First-principles data

With PBEsol ΔSCF on r²SCAN+rVV10 geometries, we obtain for an Al atom (in AlCl; bonded to Cl, and to 3 O of the surface) of the adsorbed product of the step O-H* + O-AlMeCl* → (O)2AlCl* + CH4 (earlier: AlMe2Cl monomer binds at O-H and loses Me as CH4) on amorphous SiO₂ surface with OH at an areal density of 4.1 nm⁻² (surface concentration Γ = 0.69 nm⁻²) (remark: not checked against measurements; one small patch, and a learned potential made the glass; the surface is metastable, as it has a lower form; the product may have lower forms) an Al 2p3/2 binding energy shift relative to Al bonded to 2 C and Cl in gas-phase AlMe2Cl of 0.34 eV.
With r²SCAN, we obtain for t-ZrO₂ (space group P42/nmc) co-doped with 12.5% Y and 6.25% Ge on cation sites plus 3.12% compensating V_O per O site (zero stress, one Zr₂₆Y₄Ge₂O₆₂ special quasirandom structure (SQS)) (remark: the same calculation in r2SCAN+rVV10 missed its lab check; the tetragonal cell is distorted, and is tetragonal only on average) an εr^S (static, mean) of 34.4, a smallest principal static relative permittivity, strain-clamped of 28.5, an intermediate principal static dielectric constant (strain-clamped) of 36.3 and a largest principal static dielectric constant at fixed strain of 38.2.